{"formula": "monoclinic InGaAl4N3P3", "sg": "#8", "case": "-3% uniaxial strain along [100]", "xc": "DFT (PBEsol)", "strain energy per atom [meV/atom]": 6.850, "uniaxial stress (+ tensile, − compressive) [GPa]": -4.562}
{"formula": "tetragonal ordered PbSe0.25Te0.75", "sg": "#123", "case": "+3% biaxial strain in the (110) plane, other dimensions held", "xc": "r2SCAN+rVV10", "strain energy per atom [meV/atom]": 21.83, "direction-averaged in-plane stress σ_ip (positive for tension) [GPa]": 3.286}
{"formula": "2H-stannic sulfide", "sg": "#164", "case": "-4.5% biaxial strain in the (0001) plane", "xc": "DFT-LDA", "strain energy per atom [meV/atom]": 48.07, "direction-averaged in-plane stress σ_ip (positive for tension) [GPa]": -8.428}
{"formula": "Hf3Fe2Ni", "sg": "P4/mmm", "case": "+3% uniaxial strain along [100]", "xc": "MACE-MPA-0 (machine-learned potential)", "strain energy per atom [meV/atom]": 7.747, "uniaxial stress (+ tensile, − compressive) [GPa]": 5.278}
{"formula": "SrCu2SiS4", "sg": "I-42m", "case": "+3.6% biaxial strain in the (001) plane", "xc": "DFT (r2SCAN)", "strain energy per atom [meV/atom]": 13.47, "direction-averaged in-plane stress σ_ip (positive for tension) [GPa]": 3.178}
{"formula": "rhombohedral KNaBa2Br6", "sg": "#146", "case": "-0.75% biaxial strain in the (0001) plane", "xc": "PET-OMat-S (machine-learned potential)", "strain energy per atom [meV/atom]": 0.179, "direction-averaged in-plane stress σ_ip (positive for tension) [GPa]": -0.113}
{"formula": "rhombohedral In3GaSe3S", "sg": "#160", "case": "+1.5% shear strain between [1-100] and [0001]", "xc": "rVV10", "strain energy per atom [meV/atom]": 0.178, "stress in shear [GPa]": 0.132}
{"formula": "CaRhCoP2", "sg": "I-4m2", "case": "+3% shear strain between [110] and [001]", "xc": "MACE-MPA-0 (machine-learned potential)", "strain energy per atom [meV/atom]": 2.444, "stress in shear [GPa]": 1.766}
{"formula": "Ru2PtNi", "sg": "Cmmm", "case": "+1.6% biaxial strain in the (100) plane", "xc": "MACE-MPA-0 (machine-learned potential)", "strain energy per atom [meV/atom]": 10.08, "direction-averaged in-plane stress σ_ip (positive for tension) [GPa]": 7.155}
{"formula": "ZnSiN2", "sg": "I-42d", "case": "+2.4% biaxial strain in the (001) plane, other dimensions held", "xc": "DFT (r2SCAN)", "strain energy per atom [meV/atom]": 16.41, "direction-averaged in-plane stress σ_ip (positive for tension) [GPa]": 10.34}
{"formula": "RbBrF2", "sg": "P63/mmc", "case": "-1% biaxial strain in the (0001) plane", "xc": "AM05", "strain energy per atom [meV/atom]": 0.374, "direction-averaged in-plane stress σ_ip (positive for tension) [GPa]": -0.211}
{"formula": "trigonal Ba2SrAs2", "sg": "#164", "case": "+1.5% biaxial strain in the (0001) plane", "xc": "PET-OMAD-S (machine-learned potential)", "strain energy per atom [meV/atom]": 3.282, "direction-averaged in-plane stress σ_ip (positive for tension) [GPa]": 0.986}
{"formula": "chalcostibite CuSbS2", "sg": "Pnma", "case": "-1.5% biaxial strain in the (001) plane, other dimensions held", "xc": "DFT (PBEsol)", "strain energy per atom [meV/atom]": 4.263, "direction-averaged in-plane stress σ_ip (positive for tension) [GPa]": -2.367}
{"formula": "trigonal SrCaNI", "sg": "#164", "case": "-1.5% biaxial strain in the (0001) plane, other dimensions held", "xc": "MACE-MPA-0+D3(BJ) (machine-learned potential)", "strain energy per atom [meV/atom]": 4.941, "direction-averaged in-plane stress σ_ip (positive for tension) [GPa]": -2.255}
{"formula": "orthorhombic GaAl2P3", "sg": "#44", "case": "+3% biaxial strain in the (001) plane", "xc": "DFT (PBEsol)", "strain energy per atom [meV/atom]": 13.98, "direction-averaged in-plane stress σ_ip (positive for tension) [GPa]": 3.566}
{"formula": "hexagonal W3Te4", "sg": "#176", "case": "+1.5% uniaxial strain along [1-100]", "xc": "PET-OMat-S (machine-learned potential)", "strain energy per atom [meV/atom]": 1.775, "uniaxial stress (+ tensile, − compressive) [GPa]": 1.463}